First-principles data

HISS predicts that a thin film exposing the (100) face of Fe-Ir compound Fe3Ir (about 8 Å thick ({0001} on the underlying hexagonal axes), with Co for the outermost Fe) has a calculated energy gap of 0.00 eV.
HSE06 predicts that Ti substituting for vanadium (Ti_V) (site 1 of 2) in orthorhombic barium metavanadate (BaV2O6) (C222) (1 in 6) has a calculated largest energy gap near the Fermi level of 2.461 eV, a calculated occupied-unoccupied gap of 2.461 eV, a total magnetization of the cell of 1 μB and a highest spin magnetic moment among all atomic sites of 0.494 μB.
PBEsol gives Au substituting for Si in Ba3SiO5 (I4/mcm) (1 in 4) a total magnetization of the cell of 1 μB and a highest spin magnetic moment among all atomic sites of 0.213 μB.
r2SCAN+SOC predicts that a neutral Hf-on-Ga antisite in Hf2GaAl3 (R-3m) (24-atom cell, from the pure elements) has a formation energy E_f of 1.91 eV.
r2SCAN gives a neutral Sc vacancy defect (VSc) (site 4 of 4) in orthorhombic Sc4InGaN6 (scandium indium gallium nitride) (Pmm2) (24-atom cell) (remark: doubtful: the moment doesn't fit the electron count, so bands are partly filled on this k-mesh) a total magnetization of the cell of 2.167 μB and a highest spin magnetic moment among all atomic sites of 0.309 μB.
r2SCAN+D3(BJ)+SOC predicts that a neutral Cu interstitial (Cu_i) in monoclinic Ga3Al2P3Sb2 (Cm) (30-atom cell, from the pure elements) (remark: doubtful: it includes the strain energy of another functional's geometry) has a formation energy E_f of 2.00 eV.
r2SCAN predicts that tetragonal Ga-Sn-Bi compound Ga2Sn2Bi(100) (P4/mbm) (4.3 Å film) has a surface energy γ of 0.36 J/m2.
HSE06 gives the (001) surface of monoclinic Ta2Mo2C3 (tantalum molybdenum carbide) (C2/m) (10.4 Å film) a work function φ of 3.88 eV.
TM gives In substituting for Au (InAu) (next to 6 Au and 6 Pd) in trigonal Pd-Au compound Pd2Au7 (P-31m) (1 in 21) (remark: doubtful) a DOS near E_F (about ±0.4 eV) of 0.343 states/eV per atom.
PBEsol gives tetragonal InGa4P2As3 (I-4m2) an incompressibility of 71 GPa.
HSE06 gives tetragonal Mg-Ti-Au compound Mg2TiAu3 (P4/mmm) a DOS near E_F (about ±0.2 eV) of 0.356 states/eV per atom, an electron spin polarization in an energy window around E_F of 2.14 % and a highest spin magnetic moment among all atomic sites of 0.951 μB.
MACE-MPA-0 (machine-learned potential) gives trigonal Y2Cu2GeSn (P3m1) (remark: without LO-TO splitting) a highest-frequency Γ mode without LO–TO splitting of 198 cm-1.
HSE06 gives a neutral Mg vacancy in CaMg3Bi3 (R-3) (28-atom cell, from the pure elements) (remark: doubtful: it includes the strain energy of another functional's geometry) a formation energy E_f of 1.06 eV.
r2SCAN predicts that orthorhombic Ca-Pt-Al compound CaPtAl4(110) (Cmcm) (12.1 Å film) (remark: doubtful: the cells may differ in a second way, such as a distortion that only some of them made, so their differences needn't come from the stated change) has a work function φ of 3.61 eV.
PBEsol gives orthorhombic Ba3SrAu2O (barium strontium gold oxide) (Immm) an enthalpy of formation of -1.14 eV per atom.
LDA gives the (100) surface of MoP2 (Cmc21) (7.8 Å film) a work function φ of 4.40 eV.
MACE-MPA-0+D3(BJ) (machine-learned potential) predicts that Sr3SSe2 (Immm) has a VRH shear modulus G of 31.26 GPa, a VRH Young's modulus of 76.90 GPa, a ν_VRH of 0.230, a longitudinal sound velocity v_l (polycrystalline) of 4.543 km/s, a transverse sound velocity v_t of the polycrystalline aggregate of 2.690 km/s and a Debye temperature (elastic) of 288.7 K.
r2SCAN gives orthorhombic Ni-Au-Cu compound NiAu5Cu6(010) (Cmmm) (5.8 Å film) (remark: doubtful) a DOS near E_F (about ±0.2 eV) of 0.367 states/eV per atom.
PET-OMat-S (machine-learned potential) predicts that trigonal CrV2MoN4 (chromium vanadium molybdenum nitride) (P3m1) has an enthalpy of formation of -0.85 eV per atom.
TM gives the (010) surface of monoclinic Ta2VO6 (tantalum vanadium oxide) (C2/m) (3.7 Å film) an EA of 3.59 eV.
v2-sregTM predicts that monoclinic Pt-Ag compound Pt7Ag5(001) (C2/m) (13.7 Å film) has a work function φ of 5.31 eV.
PBEsol gives the (110) surface of orthorhombic BeCd2O3 (beryllium cadmium oxide) (Cmc2_1) (10.0 Å film) an EA of 5.15 eV.
PBEsol predicts that Cl substituting for O (site 1 of 2) in ScGe2TaO8 (I-4m2) (1 in 32) has an energy of substitution of 4.15 eV.
r2SCAN predicts that neutral Ti on the Rh site (TiRh) in tetragonal Ti-Rh-Co compound TiRhCo2 (P4/mmm) (32-atom cell) has an average nearest-neighbor outward relaxation at the defect site of 0.018 Å and a maximum host-atom displacement of 0.115 Å.
LDA predicts that Ge substituting for Pb (GePb) (site 4 of 4) in triclinic Pb4Sn2S3Se3 (P1) (1 in 8) (remark: doubtful: it includes the strain energy of another functional's geometry) has an energy of substitution of 0.72 eV.
rMS-RPBEl predicts that a thin film exposing the (110) face of Mn-Fe-Ga compound Mn2FeGa (about 8 Å thick, with Sn for the outermost Ga) (remark: doubtful) has a work function φ of 4.32 eV.
r2SCAN+D3(BJ)-ATM gives hexagonal Mg-Y-Pd compound MgYPd(10-10) (P-62m) (19.2 Å film) a surface energy γ of 1.37 J/m2.
HSE06 gives Cl substituting for O (ClO) (next to 1 Ca, 1 Te and 1 Zr) in orthorhombic CaZr2TeO8 (Cmmm) (1 in 16) an energy of substitution of 3.21 eV.
HSE06+D3(BJ) predicts that mitrofanovite Pt3Te4 (R-3m) has a DOS near E_F (about ±0.4 eV) of 0.268 states/eV per atom.
PBEsol gives tetragonal Au-Ag-In compound Au6AgIn2(100) (P4_2/mnm) (17.8 Å film) a DOS near E_F (about ±0.2 eV) of 0.330 states/eV per atom.
r2SCAN predicts that rhombohedral Y-Hf-Ir compound Y2Hf2Ir3(10-11) (R-3m) (3.9 Å film) has an average nearest-neighbour interatomic distance of 2.610 Å, a separation of the film's two opposite outermost atomic planes of 2.942 Å and a minimum atomic pair distance r_min of 2.522 Å.
TM gives tetragonal Ag-Al compound Ag4Al3(101) (I4/mmm) (8.5 Å film) a work function φ of 4.17 eV.